Calculated properties

At the DD-r2SCAN level, Ca_Al-Be_Al in wurtzite aluminum nitride (global-minimum configuration found for each charge state) (remark: the pair may not be bound; not checked against measurements) shows a lowest principal value of the elastic dipole (positive if it expands the crystal) (charge -2, Fermi level at the valence band top) of -2.7 eV, a middle principal value of the elastic dipole (positive if it expands the crystal) (charge -2, Fermi level at the valence band top) of 21.6 eV and a highest principal value of the elastic dipole (positive if it expands the crystal) (charge -2, Fermi level at the valence band top) of 21.6 eV.
According to RPBE//r2SCAN+rVV10, a neutral Al atom on Si's site in Si(001)-(2×1):H at −3.0% in-plane strain (2.22 nm² supercell) (remark: r2SCAN+rVV10 missed its lab check) has a segregation energy from the ninth atomic layer to the sixth atomic layer (negative if favourable) of -0.01 eV and a segregation energy from the ninth atomic layer to the top atomic layer, with that site's H gone to the gas as ½ H2 (negative if favourable) of -0.09 eV.
According to r2SCAN on HSE06 geometries, O_i-Al_Y in bixbyite yttrium oxide (charge +1, spin 1/2, on the Y site with 6 O at a mean 2.28 Å, about C1 symmetry, nucleus: Al with 5 O at 1.82 to 2.09 Å, part of the defect, 3.03 Å from the atom with the most spin) (remark: this charge is never the stable one) has a quadrupole coupling eQVzz/h of ²⁷Al of -6.57 MHz and a net spin on the atom (in its Voronoi cell) of -0.004 electrons.
At the RPBE level, Ru_3/(2×1)-O/W(110) (θ_O = 0.5 ML, O at 3-fold hollow sites) (lowest-energy structure found, surface reactions included) (remark: the same calculation in r2SCAN+rVV10 missed its lab check; may include a change of the surface itself; it reacts with the surface, and a lower structure may well be missing) shows a binding energy per atom against isolated adatoms (positive if bound) of 0.13 eV.
At the TASK on r2SCAN geometries level, GaAs:Zr (F-43m, N_Zr = 3.4×10²⁰ cm⁻³, 1.56% of Ga sites) (periodically doped with neutral impurities, r2SCAN cell parameters from before doping, excluding SOC) (remark: not checked against measurements) shows a mean energy of the minority-spin Zr d level in the conduction band (above the valence band edge) of 2.42 eV, a bottom of the minority-spin Zr d level in the conduction band (above the valence band edge) of 2.24 eV, a top of the minority-spin Zr d level in the conduction band (above the valence band edge) of 2.58 eV, a filling of the minority-spin Zr d level in the conduction band of 0.0 % and a share on Zr of the minority-spin Zr d level in the conduction band of 44 %.
At the r2SCAN meta-GGA level, an O atom (bonded to 3 In and 1 Ga; 3.47 Å from the defect) at interstitial H (charge +1; as a hydroxyl; nearest metals Ga at 2.3 Å, In at 2.7 Å, Ga at 3.1 Å, In at 3.3 Å and Ga at 3.3 Å) in amorphous In-Ga oxide (In:Ga = 1:2) (remark: not checked against measurements; a learned potential made the glass; without the cell's charged background, about 0.2 eV higher per unit of positive charge; with the core hole its sign may differ) shows an initial-state O 1s binding-energy shift (relative to its element's mean in the defect-free film) of 0.19 eV and an initial-state O 1s binding-energy shift (relative to the same atom without the defect) of 0.16 eV.
At the r2SCAN+rVV10 level, the SnSSe/ZrS2 heterobilayer, SnSSe top layer (Se-Sn-S from below) offset by 7/12 of the cell's long diagonal from AbC CaB stacking (stacking written bottom to top (capitals = anions), both layers on one strained lattice, AbC AbC at 1/3) (remark: not checked against measurements) shows an energy relative to AbC AbC stacking of 17.37 meV per unit cell, an interlayer spacing between the facing atomic planes of 3.214 Å and an electrostatic potential step (vacuum above minus below) of -301.3 mV.
According to r2SCAN + Landauer transport, the C-decorated Σ19 (331)[1-10] symmetric tilt GB in face-centred cubic Cu (solute in interstitial positions, 3.59 per nm² of boundary area) (remark: this method missed its lab check on pure metals' clean boundaries; may not be converged) has a specific resistance added to the clean boundary's of 0.144 fΩ m², a specific resistance of 0.398 fΩ m², a mean electron reflection probability of 31.5 % and a Landauer conductance per area of 0.7920 ×10¹⁵ S/m².
At the r2SCAN+rVV10 level, the reaction Si-Si + H2 → Si-H + H-Si of one molecule with one Si-Si bond in silicon-rich hydrogenated amorphous silicon nitride (SiN:H) with 13% H (modelled as Si52N56H16) (at one 2.6 Å bond picked for a low transition state, with the attacked Si bonded to 2 N and 2 Si, and the leaving Si to 1 N and 3 Si at angles of 109°, 112° and 126° to the bond) (remark: the glass is a bond-switching model) shows a calculated gap of the cell at Γ (before the molecule comes) of 2.65 eV, a calculated gap of the cell at Γ (with the molecule beside it, before it reacts) of 2.65 eV, a calculated gap of the cell at Γ (at the transition state) of 2.31 eV and a calculated gap of the cell at Γ (in the product) of 2.77 eV.
At the PBEsol on r2SCAN geometries level, the recoil ejection of Ru from the surface of clean (10-10)-oriented ruthenium surface (kick 25° from the outward normal at a random open azimuth to the outermost Ru, which has 8 Ru–Ru bonds to the surface, 0.92 nm² cell at 0 K) (remark: the same calculation in r2SCAN missed its lab check on differences between elements' cohesive energies) shows a frozen-atom removal energy (to take neutral Ru far away with every atom frozen) of 9.28 eV.
According to HSE06 hybrid DFT, a near-interface V_Ga at Al2SiO5/GaN(0001) (0.8 Å into GaN from interface 1, Ga-polarity (0001) face of GaN touching Al2SiO5, 3 bonds to N and 1 to O) (remark: one site in one model; a broken-symmetry spin state; this method missed its lab check) has an isotropic N-14 hyperfine coupling of the atom with the most spin (charge state 0) of 33.5 MHz.
According to RPBE//rev-vdW-DF2, *Al(CH2CHCH2)I2 → *Al(CH2CHCH2)I + *I on Ni2Al3(10-11) (Al-terminated) (remark: this method puts whole depositions too far uphill) has a reaction energy (each species adsorbed separately) of -0.49 eV.